Simulation summary

crystal  symmetry  method  remark  energy of mixing from Ni2GeSi and Ir2GeSi in the Pmm2 structure [meV/atom]
NiIrGeSi  No. 25  SevenNet-0 (machine-learned potential)  doubtful: the cell and its end members may not have kept one structure  -40.69